Simulation summary

Sn$_{7}$S$_{2}$Se$_{2}$Te$_{3}$ (No. 12) by HSE06 → volume 28.6 Å³ per atom
CaCu$_{2}$SiSe$_{2}$Te$_{2}$ (No. 5) by PET-MAD-S 1.6 (machine-learned potential) → volume 25.8 Å³ per atom
LiMgPtBi (F-43m) by rev-vdW-DF2 → volume 18.6 Å³ per atom
B$_{5}$N$_{3}$PAs (No. 44), ε$_{biax}$ = +1.5% in the (100) plane by PBEsol → volume 8.5 Å³ per atom